According to PBEsol on HSE06 geometries, a complex of an interstitial Fe atom and a substitutional In atom (Fe_i–In_Si) in Si-I (charge q = +1, electron spin 2, symmetry ≈ Cs) (remark: another electronic state than HSE06's; not a gapped ground state in this method) has a total spin population on the Fe atoms of 2.28 electrons, a total spin population on the In atoms of 0.09 electrons and a total spin population on the Si atoms of 1.62 electrons.